Computed values

r²SCAN predicts that scheelite-type lutetium orthovanadate in I41/a, no. 88 ((110) biaxial strain, ε = -3.6%) (remark: doubtful) has a directionally averaged hole effective mass (harmonic mean) of 1.891 m_0.
r²SCAN gives rhombohedral BaRuF6 in R-3m, no. 166 (remark: doubtful) a directionally averaged hole effective mass (harmonic mean) of 7.284 m_0.
rVV10 gives monoclinic tetrathiafulvalene (C6H4S4) ((001) biaxial strain, ε = +0.5%) a directionally averaged hole effective mass (harmonic mean) of 2.124 m_0.
r2SCAN+rVV10 gives monoclinic Ti2HgBr4 in C2/m, no. 12 (remark: doubtful: the gap is so narrow that the bands may be inverted) a directionally averaged hole effective mass (harmonic mean) of 1.310 m_0.
r2SCAN+rVV10 predicts that monoclinic C6H10F6N2Si in P2/c, no. 13 (pressurized to 2 GPa) (remark: doubtful) has a directionally averaged hole effective mass (harmonic mean) of 4.336 m_0.
GGA-PBEsol gives orthorhombic LiMgFeO3 in Imm2, no. 44 (-0.75% [001] uniaxial strain) (remark: doubtful: it relaxed to a cell whose proportions differ from the given one's by over 8%) a directionally averaged hole effective mass (harmonic mean) of 1.535 m_0, a largest local magnetic moment (spin contribution) of 3.807 Bohr magnetons, a strain energy of 0.392 meV atom⁻¹ and a uniaxial stress σ (positive in tension) of -1.634 GPa.
GGA-PBEsol gives triclinic BaSbH in P1, no. 1 ((010) biaxial strain, ε = -1.5%) (remark: doubtful: the gap is so narrow that the bands may be inverted) a directionally averaged hole effective mass (harmonic mean) of 0.374 m_0.
optB88-vdW predicts that orthorhombic red lead (Pb3O4) in Pbam, no. 55 ((001) biaxial strain, ε = -1%) has a directionally averaged hole effective mass (harmonic mean) of 0.680 m_0.
GGA-PBEsol gives monoclinic K3AsP2 in C2/c, no. 15 (uniaxially strained by +1.6% along [100], zero transverse strain) (remark: doubtful) a directionally averaged hole effective mass (harmonic mean) of 2.339 m_0.
rVV10 predicts that triclinic C4H6N4O3Se2 in P-1, no. 2 ((100) biaxial strain, ε = -2.4%) (remark: doubtful) has a directionally averaged hole effective mass (harmonic mean) of 4.679 m_0.
TM gives ZrGeO4 in I41/a (-0.5% biaxial strain in the (001) plane) (remark: doubtful) a directionally averaged hole effective mass (harmonic mean) of 1.471 m_0.
GGA-PBEsol predicts that tetragonal SrCu2SiS4 in P-42c, no. 112 (pressurized to 1.5 GPa) has a directionally averaged hole effective mass (harmonic mean) of 1.305 m_0.
GGA-PBEsol gives tetragonal zircon BiVO4 in I41/amd (-1.2% biaxial strain in the (001) plane) a directionally averaged hole effective mass (harmonic mean) of 0.716 m_0, a strain energy of 2.895 meV atom⁻¹ and an average in-plane stress (tensile positive) of -2.451 GPa.
LAK predicts that rhombohedral SrLa2TiO6 in R-3, no. 148 has a directionally averaged hole effective mass (harmonic mean) of 1.641 m_0.
GGA-PBEsol gives Mg3SnSSe3 in Cm a directionally averaged hole effective mass (harmonic mean) of 0.458 m_0.
rev-vdW-DF2 gives trigonal Ga3AlTeSe3 in P3m1, no. 156 (pressurized to 3 GPa) a directionally averaged hole effective mass (harmonic mean) of 0.163 m_0.